First-principles data

Calculations on A15 Mo3Pt (Pm-3n, No. 223) (+1% biaxial strain in the (111) plane) with PBE yield an elastic strain energy of 2.015 meV atom⁻¹ and a mean biaxial stress (tension positive) of 2.214 GPa.